DFT results

At the r²SCAN level, RuNb4Ta5 [P4/mmm] shows a stiffness coefficient c11 of 288 GPa, a stiffness coefficient c12 of 177 GPa, a stiffness coefficient c13 of 155 GPa, a stiffness coefficient c33 of 287 GPa, a stiffness coefficient c44 of 54.9 GPa and a stiffness coefficient c66 of 58.0 GPa.